Simulation summary

Compound & Space group & System & Theory & Result \\
\hline
ordered Ga$_{0.125}$Al$_{0.875}$ & Cmmm, #65 & neutral missing Al atom (next to 11 Al and 1 Ga), cell size N$_{atoms}$ = 32 & LDA & electronic density of states near the Fermi level (within about 0.4 eV) 0.409 states/eV per atom \\
PbGe & F$\bar{4}$3m, #216 & neutral missing Ge atom, cell size N$_{atoms}$ = 32 & AM05 & electronic density of states near the Fermi level (within about 0.4 eV) 0.369 states/eV per atom \\
ordered IrIn$_{1.25}$Ga$_{0.75}$ & P$\bar{4}$3m, #215 & - & LDA & electronic density of states near the Fermi level (within about 0.4 eV) 0.479 states/eV per atom \\
Ge2Si3C3Sn2 & Cm & neutral Li interstitial, 30-atom cell & PBEsol & electronic density of states near the Fermi level (within about 0.4 eV) 0.130 states/eV per atom \\
2H-elemental silver & - & - & vdW-DF-C09 & electronic density of states near the Fermi level (within about 0.4 eV) 0.282 states/eV per atom \\
TaMoCN & P3m1 & O substituting for N (next to 6 Mo), 25% O & PBE & electronic density of states near the Fermi level (within about 0.4 eV) 0.399 states/eV per atom \\
Co$_2$NiCu & Pmm2, #25 & substitutional Pt on the Cu site, with 12.5% platinum & PBEsol & electronic density of states near the Fermi level (within about 0.4 eV) 1.079 states/eV per atom; near-E$_F$ spin polarization -68.54 %; net μ$_{spin}$ per cell 32.27 μB; maximum local spin moment 1.754 μB \\
Ti4Si3Ge & P2/m & Ta substituting for Ti (site 1 of 2), 25% Ta & LAK & electronic density of states near the Fermi level (within about 0.4 eV) 0.507 states/eV per atom \\